crystal	case	theory	remark	reaction energy of the conversion [eV]
clean CuO(111) surface	reaction Cu* + TiF4(g) → [1 Ti in Cu's place, with 2 F adsorbed]* + CuF2(g) at a top Cu atom (originally bonded to 3 O), lateral cell area of 1.39 nm²	HSE06-D3(BJ)//r2SCAN+rVV10	not checked against measurements; r2SCAN+rVV10 distorts this crystal's cell	0.95
pristine (101) facet of anatase TiO2	reaction Ti* + 2 BBr3(g) → [2 B in Ti's place, with 2 Br adsorbed]* + TiBr4(g) at a top Ti atom (originally bonded to 5 O), lateral cell area of 1.55 nm²	r2SCAN+rVV10	not checked against measurements	-3.23